Calculated properties

A two-dimensional crystal of monoclinic Mo5S7SeTe2 [Cm] (2-layer-thick film) was studied in rVV10 (remark: doubtful), where its E_vac − E_CBM equals 4.42 eV.
monoclinic CdPbOCl2(010) [P21/c] (18.1 Å thick film) was studied in BEEF-vdW, where its E_vac − E_CBM equals 3.85 eV.